adsorbed CH₂CH on Ni/Si-terminated NiSi(111) by rev-vdW-DF2 (remark: this method missed its lab check) → reaction energy of formation from gaseous CH₄ and gaseous H₂ 0.85 eV
O interstitial in amorphous Ga-Zn-O (Ga:Zn = 2:1), at a site where it rests at charge 0 as a peroxide ion, with O bonded to Ga at 1.89 Å, Zn at 2.10 Å, and O bonded to Ga at 1.95 Å, Zn at 2.16 Å, Zn at 2.22 Å, Fermi level at the conduction band minimum, against ½O2 by HSE06 (relaxed in HSE06) (remark: a learned potential made the glass; not checked against measurements, and a related check on crystals missed; one site in one model) → formation energy at charge -1 -0.23 eV
C2 adsorbed on Si-terminated ZrSi2(021) (axes c < a < b) by optB88-vdW//rev-vdW-DF2 (remark: the same calculation in rev-vdW-DF2 missed its lab check) → reaction energy of formation from gaseous CH₄ and gaseous H₂ 3.15 eV
interstitial H in the near-interface region of the Al₂O₃/GaN(0001) system, 3.7 Å into the amorphous Al2O3 from interface 1, the Ga face, (0001), of GaN against Al2O3, bonded to 1 O at charge +1, bonded to 1 Al at charge -1, Fermi level at the VBM of GaN, against H2 molecules by DFT (r2SCAN) (remark: one site in one model; its depth differs with its charge; not checked against measurements) → formation energy of the defect with charge q = +1 -1.56 eV
SiClN(C(CH3)(NCH3))(CH3) adsorbed on Sc/Si-terminated ScSi(010) (axes c < a < b) by optB88-vdW//rev-vdW-DF2 (remark: the same calculation in rev-vdW-DF2 missed its lab check; the program warned about an electronic state; some starts fell apart, so it may be short-lived) → formation energy relative to CH₄(g), NH₃(g), SiH₄(g), HCl(g) and H₂(g) 0.77 eV
missing O atom near the interface of amorphous Al₂O₃ with amorphous SiO₂, 3.7 Å into the amorphous Al2O3 from interface 1, at a site bonded to 3 Al, Fermi level at the VBM of amorphous Al2O3, against O2 molecules by HISS (remark: one site in one model; includes a wider rearrangement of the stack; not converged with the cell's size; a lower structure may be missing; not checked against measurements) → formation energy of the defect with charge q = +2 -1.66 eV
interstitial H in the near-interface region of the Al₂O₃/Al₀.₂₅Ga₀.₇₅N(0001) system, 4.6 Å into the Al0.25Ga0.75N from interface 1, the Ga face, (0001), of Al0.25Ga0.75N against Al2O3, bonded to 1 N at charge +1, bonded to 1 Al + 2 Ga at charge -1, Fermi level at the VBM of Al0.25Ga0.75N, against H2 molecules by HISS (remark: one site in one model; the H stays a proton, with its electrons on the stack's own atoms; not checked against measurements) → formation energy of the defect with charge q = 0 2.97 eV
Mo((CH3)3CN)2(N(CH3)2)(NH2) adsorbed on Mo/N-terminated β-Mo2N(001) by RPBE//rev-vdW-DF2 (remark: the same calculation in rev-vdW-DF2 missed its lab check) → ΔE_form (ref. Mo(s), CH₄(g), NH₃(g), H₂(g)) 8.46 eV
self-trapped holes (a peroxide at charge +2) in amorphous In2O3, on atoms within a few Å of an O site at the top of the valence band, originally bonded to In at 2.09 Å, In at 2.15 Å, In at 2.25 Å, Fermi level at the conduction band minimum, against the perfect film by DFT (r2SCAN) (remark: a learned potential made the glass; not checked against measurements, and a related check on crystals missed; one site in one model) → formation energy at charge +2 1.73 eV
N occupying the oxygen site in amorphous 1:1:4 In-Ga-Zn oxide, at an O site originally bonded to Ga at 1.82 Å, Zn at 1.90 Å, Zn at 1.94 Å, Fermi level at the conduction band minimum, against ½N2 and ½O2 by HSE06 (relaxed in HSE06) (remark: a learned potential made the glass; not checked against measurements, and a related check on crystals missed; one site in one model) → formation energy at charge +1 5.41 eV, formation energy at charge 0 4.51 eV, formation energy at charge -1 3.96 eV
O interstitial in amorphous In-Ga-O (In:Ga = 2:1), at a site where it rests at charge 0 as a peroxide ion, with O bonded to Ga at 2.07 Å, In at 2.31 Å, In at 2.55 Å, and O bonded to In at 2.14 Å, In at 2.19 Å, Fermi level at the conduction band minimum, against ½O2 by DD-PBE0 (remark: a learned potential made the glass; not checked against measurements, and a related check on crystals missed; one site in one model) → formation energy at charge 0 0.90 eV, formation energy at charge -2 -1.14 eV
EtCp adsorbed on Rh(211) by optB88-vdW//rev-vdW-DF2 (remark: the same calculation in rev-vdW-DF2 missed its lab check) → reaction energy of formation from gaseous CH₄ and gaseous H₂ 4.45 eV
molecular O₂ at an interstitial site in a-In-Zn-O (In:Zn atomic ratio 1:1), at a site beside a void where it rests at charge 0 as a triplet O2 molecule, with O bonded to no metal, and O bonded to no metal, Fermi level at the conduction band minimum, against O2 gas by hybrid DFT (HSE06) (remark: a learned potential made the glass; not checked against measurements, and a related check on crystals missed; without dispersion; one site in one model) → formation energy at charge 0 2.64 eV, formation energy at charge -1 0.57 eV, formation energy at charge -2 0.62 eV
Cl occupying the oxygen site in amorphous 3:1:1 In-Ga-Zn oxide, at an O site originally bonded to Zn at 2.07 Å, In at 2.12 Å, In at 2.16 Å, In at 2.22 Å, Fermi level at the conduction band minimum, against ½Cl2 and ½O2 by DFT (r2SCAN) (remark: a learned potential made the glass; not checked against measurements; one site in one model) → formation energy at charge +1 1.86 eV
H interstitial close to the Ge(001)/GeO₂ interface, 4.2 Å into the Ge from interface 1, bonded to 2 Ge at charge +1, bonded to 1 Ge at charge -1, Fermi level at the VBM of Ge, against H2 molecules by DFT (r2SCAN) (remark: one site in one model; not checked against measurements) → formation energy of the defect with charge q = +1 1.27 eV, formation energy of the defect with charge q = 0 1.42 eV
CH3CNCH2 adsorbed on Al/Ir-terminated IrAl(110) by r2SCAN+rVV10//rev-vdW-DF2 (remark: the same calculation in rev-vdW-DF2 missed its lab check) → formation energy relative to CH₄(g), NH₃(g) and H₂(g) 3.46 eV
W(CO)* on Si-terminated t-WSi₂(112) by r2SCAN+rVV10//rev-vdW-DF2 (remark: the same calculation in rev-vdW-DF2 missed its lab check) → ΔE_form (ref. W(s), CH₄(g), H₂O(g), H₂(g)) 2.25 eV
a-In-Ga-Zn-O (In:Ga:Zn = 3:2:1) containing an Cl_i defect, mean over sites, Fermi level at the conduction band minimum, against ½Cl2 by DD-PBE0 (remark: a learned potential made the glass; not checked against measurements) → formation energy at charge -1 -0.75 eV
incorporated water (one molecule, as H2O or two hydroxyls) in InGaZnO₄ glass cooled at 3 K ps⁻¹, at a site beside a void where it rests at charge 0 as two hydroxyls, with O bonded to Ga at 1.92 Å, Zn at 1.96 Å, and O bonded to Ga at 1.92 Å, Zn at 2.06 Å, In at 2.28 Å, Fermi level at the conduction band minimum, against water vapour by HSE06 (relaxed in HSE06) (remark: a learned potential made the glass; not checked against measurements, and a related check on crystals missed; without dispersion; one site in one model) → formation energy at charge 0 -1.29 eV
cyclo-CCCH₂CH₂CHCCH₂CH adsorption structure on Ir(211) by rev-vdW-DF2 (remark: this method missed its lab check) → reaction energy of formation from gaseous CH₄ and gaseous H₂ 6.05 eV
Mo(CH3NCH2)(N(CH3)2)3 adsorbed on Si-terminated Mo3Si(110) by RPBE//rev-vdW-DF2 (remark: the same calculation in rev-vdW-DF2 missed its lab check) → ΔE_form (ref. Mo(s), CH₄(g), NH₃(g), H₂(g)) 10.92 eV
SiClCH₃* on Si-terminated t-MoSi₂(112) by optB88-vdW//rev-vdW-DF2 (remark: the same calculation in rev-vdW-DF2 missed its lab check) → formation energy with CH₄(g), SiH₄(g), HCl(g) and H₂(g) as reference species -1.36 eV
Ru(Me-amd)(CO) adsorbed on Al-terminated RuAl(100), Me-amd: N,N'-dimethylacetamidinate by RPBE//rev-vdW-DF2 (remark: the same calculation in rev-vdW-DF2 missed its lab check) → formation energy relative to Ru(s), CH₄(g), NH₃(g), H₂O(g) and H₂(g) 6.18 eV
hole-induced peroxide defect in amorphous Ga₂O₃ (self-trapped holes, net charge +2), on atoms within a few Å of an O site at the top of the valence band, originally bonded to Ga at 1.76 Å, Ga at 1.83 Å, Fermi level at the conduction band minimum, against the perfect film by DD-PBE0 (remark: a learned potential made the glass; not checked against measurements, and a related check on crystals missed; one site in one model) → formation energy at charge +2 5.52 eV